cubic BZO (No. 221), -3% equibiaxial strain in (110), other strain components zero / TM (remark: doubtful) / hole effective mass (harmonic mean over directions): 1.248 mₑ
TlSe-type In0.5Ga0.5Se, +2.4% biaxial strain parallel to (001) / HSEsol+SOC / total energy per atom referenced to zero strain: 5.350 meV/atom / average of the two in-plane principal stresses (tension taken as positive): 1.381 GPa
Ti2Rh2Co2ZnAl (No. 115), ordered P-4m2 structure with 67% unlike-atom pairs / PBEsol / cell volume per atom: 13 Å3/atom
Li2AgTaSeS3 (No. 1) / r2SCAN / calculated energy gap: 0.3 eV